Within r2SCAN+D3(BJ)-ATM, RbKC2(010) surface in Pnma, #62 (5.7 Å film) is found to have an ionization potential of 3.5 eV.

Within HSE06, a neutral vacancy on the S sublattice (site 3 of 3) in Cd6HgS3Te4 in R3m, #160 (42-atom cell) is found to have a calculated widest gap near the Fermi level of 0.577 eV and a calculated gap between filled and empty levels of 0.577 eV.

Within PBEsol, a neutral Al antisite on the Ir site in IrCuAl2 in Cmme, #67 (32-atom cell) is found to have a density of states within about 0.4 eV of the Fermi level of 0.247 states/eV per atom.

CuAg3Nb4O12 in P1, #1 was studied in r²SCAN, where its electron effective mass equals 0.68 m_e.

Within rVV10, Na replacing Fe (next to 4 Fe and 4 Ge) in Fe3Ge in Fm-3m, #225 (1 in 24) is found to have a density of states within about 0.4 eV of the Fermi level of 0.890 states/eV per atom, a spin polarisation near the Fermi level of -21.36 %, a net spin moment of the cell of 45.27 μB and a largest spin moment on one atom of 2.518 μB.

Within r2SCAN+SOC, Zr3Ta2C5 in C2/m, #12 is found to have a density of states within about 0.2 eV of the Fermi level of 0.231 states/eV per atom.

A (100) film of Ti2Pt (about 8 Å thick, with Ag for the outermost Pt) was studied in r²SCAN, where its density of states within about 0.2 eV of the Fermi level equals 1.186 states/eV per atom.

Bi replacing Ta in TaPd2 in Immm, #71 (1 in 9) was studied in PBEsol, where its substitution energy equals 1.8 eV.

Within PBEsol, a (010) film of TiV6Mo5 (about 13 Å thick ({110} on the underlying cubic axes), with W for the outermost V) is found to have a mean distance to the nearest neighbour of 2.621 Å, a height between the outermost atoms of 10.84 Å and a distance from a replaced site to the nearest atom of the rest of the film of 2.629 Å.

MgZnPt6 in Fm-3m, #225 was studied in PBEsol, where its formation energy equals -0.4 eV/atom.

The (100) surface of ScRhAu2 in I4/mmm (5.8 Å film) was studied in HSE06 (remark: doubtful: it includes the strain energy of another functional's geometry), where its surface energy equals 1.8 J/m2.

Within r²SCAN, Hf replacing Ta (next to 7 Al, 5 Cu, 1 Ta and 3 W) in Ta3WCu4Al4 in Cm, #8 (1 in 9) is found to have a lattice constant a of 8.491 Å, a lattice constant b of 5.015 Å, a lattice constant c of 8.002 Å, a mean distance from the doped site to its 16 nearest neighbours of 2.947 Å and a change in volume per atom of 0.804 %.

Sc5Sb3S in P63/mcm was studied in HSE06, where its bulk modulus equals 88 GPa.

Within AM05, ZrRhPdAl(100) surface in I-4m2, #119 (6.2 Å film) is found to have a work function of 3.6 eV.

Within PBEsol, Ba3SmInS6 in R-3c, #167 is found to have a lattice constant a of 11.95 Å and a lattice constant c of 13.89 Å. Experimentally, Ba3SmInS6 (R-3c) has a = 12.063, c = 13.853 Å (K4CdCl6 type).

Within PBEsol, Hf replacing Ti in Ti6Al2N in Fm-3m, #225 (1 in 24) is found to have a lattice constant a of 8.130 Å, a mean distance from the doped site to its nearest neighbour of 2.188 Å and a change in volume per atom of 0.983 %.

A neutral vacancy on the S sublattice (site 2 of 6) in MgHgZn4S6 in P3m1, #156 (36-atom cell, from the pure elements) was studied in PBEsol, where its formation energy equals 3.7 eV.

Within HSE06, the (100) surface of Cs2RuO2Cl4 in I4/mmm (7.2 Å film) is found to have a calculated band gap of 3.2 eV.

Within LDA, AgCdInS3(010) surface in Cm, #8 (6.1 Å film) is found to have an electron affinity of 4.7 eV.

Bi replacing Si in Ir3Si in I4/mcm, #140 (25% Bi) was studied in rVV10 (remark: doubtful: the average over energy may be far from the value at the Fermi level itself, and can even change the other way), where its density of states within about 0.4 eV of the Fermi level equals 0.589 states/eV per atom.

Si replacing C in ZrTiCSe in P6_3mc, #186 (1 in 8) was studied in r2SCAN+SOC, where its density of states within about 0.4 eV of the Fermi level equals 0.315 states/eV per atom.

TaAu5(010) surface in Amm2, #38 (5.6 Å film) was studied in HSE06 (remark: doubtful: the cells may differ in a second way, such as a distortion that only some of them made, so their differences needn't come from the stated change), where its density of states within about 0.2 eV of the Fermi level equals 0.398 states/eV per atom.

I replacing Se (site 1 of 3) in MgZr4Se8 in C2/m, #12 (1 in 16) was studied in r²SCAN, where its substitution energy equals 0.9 eV.

Within PBEsol, S replacing Te in AgAuTe in C2/m, #12 (25% S) is found to have a lattice constant a of 7.530 Å, a lattice constant b of 6.676 Å, a lattice constant c of 5.501 Å, a mean distance from the doped site to its 4 nearest neighbours of 2.493 Å and a change in volume per atom of -2.010 %.

Within r²SCAN, orthorhombic YInO3(001) surface (5.5 Å film) is found to have an ionization potential of 6.1 eV.

Bi replacing Te (6-fold site) in La2Te3MoO12 in Pnma, #62 (1 in 12) was studied in PBEsol, where its substitution energy equals 1.3 eV.

A neutral interstitial H atom in PdF5 in C2/c, #15 (36-atom cell) was studied in TM, where its density of states within about 0.4 eV of the Fermi level equals 0.773 states/eV per atom.

Within PBEsol, Pt2Au3Ag2 in C2/m, #12 is found to have an elastic Debye temperature of 211.1 K.

Within PBEsol, BaAu2SnSb(100) surface in I-4m2, #119 (7.1 Å film) is found to have a work function of 3.9 eV.

Within PBEsol, Nb6PtGa(100) surface in I4/mmm, #139 (4.8 Å film) is found to have a work function of 4.5 eV.

Within PBEsol+DMFT, K substituting for Ba in Ba2LaFeO6 in Fm-3m (1 in 8) (remark: not the ground state) is found to have a largest lasting moment of a d shell in the paramagnet of 2.895 μB and a largest instantaneous moment of a d shell of 3.158 μB.

CaHgI2(11-20) surface in R-3m, #166 (11.0 Å film) was studied in LDA, where its electron affinity equals 2.8 eV.